- AlLa₂Mg (110) (P4/mmm), 5.3 Å slab: DFT-HSE06 calculated band gap Eg 0.0 eV
- Mo₂BaF₈ (010) (Immm), 4.2 Å slab: HSEsol (remark: not the ground state) calculated band gap Eg 3.4 eV
- TlGdS₂ (R3̄m), neutral Cu interstitial (Cuᵢ), 28 atoms per supercell, pure elements as reference: DFT-PBEsol ΔEf 1.2 eV
- CsNaHgTe2 (I-4m2): DFT-HSE06 calculated band gap Eg 1.1 eV
- beta-yttrium disilicate (C2/m), Si-site Cu (Cu_Si), site fraction 1/6: DFT-r2SCAN net magnetic moment of the simulation cell (spin only) 3 Bohr magnetons, maximum site-projected spin moment 1.134 Bohr magnetons
- CoPt2Ni (I4/mmm), (100) surface, 5.7 Å film: r²SCAN+rVV10 (remark: doubtful: it includes the strain energy of another functional's geometry) γ_surf 2.6 J m⁻²
- Cu₈AgPt₃, thin (001)-oriented layer, roughly 13 Å in thickness, a {111} face of the cubic parent, outermost copper substituted with cobalt: HISS maximum site-projected spin moment 2.581 Bohr magnetons
- Ti2NbAl3 (Cmmm), Zn substituting for Al (next to 4 Al, 2 Nb and 6 Ti), 1 in 18: GAM density of states N(E) averaged over approximately EF ± 0.4 eV 0.724 states/eV per atom
- MgCdHg2Te4 (R3m): PET-OMat-S+D3(BJ) (machine-learned potential) min. optical phonon freq. at Γ (imag. as negative) 17.61 1/cm
- Zn₅Cd₂S₆Te (R3m), neutral H interstitial (Hᵢ), periodic cell with 42 atoms: DFT-r2SCAN maximum host-atom displacement Δr_max 0.098 Å
- Bi₄Au₃AgSr₄ (P4̄3m): DFT-r2SCAN formation energy per atom -0.8 eV per atom
- SnGe₁₄C (P3m1), neutral C vacancy (V_C), 64 atoms per supercell, pure elements as reference: DFT-HSE06 (remark: doubtful: it includes the strain energy of another functional's geometry) ΔEf -2.7 eV
- Au7AgIn6Sn2 (Pmm2), neutral Au vacancy (site 2 of 5), 32-atom cell, from the pure elements: DFT (LDA) (remark: doubtful: it includes the strain energy of another functional's geometry) ΔEf 0.9 eV
- Rh₆Fe₂B (Fm3̄m), B-site Al (Al_B), site fraction 1/4: DFT-PBEsol a-axis lattice constant 7.811 Å, average distance from the dopant site to its 6 nearest neighbors 2.196 Å, per-atom volume change ΔV/V0 3.165 %
- Ga₂In₂Ca₄P₃N (I4mm): DFT-r2SCAN (remark: doubtful) density of states N(E) averaged over approximately EF ± 0.4 eV 0.232 states/eV per atom
- orthorhombic calcium hafnate, neutral Ca antisite on the Hf site (Ca_Hf), periodic cell with 40 atoms: DFT-r2SCAN avg. 1NN radial relaxation around the defect (+ outward, − inward) 0.142 Å, maximum host-atom displacement Δr_max 0.190 Å